First-principles data

| Compound | Space group | Case | Method | Mean atomic volume [Å3/atom] |
|---|---|---|---|---|
| rubidium scandium silver chloride (Rb2ScAgCl6) | P4/mmm | +1% [110] uniaxial strain | PBEsol | 27.3 |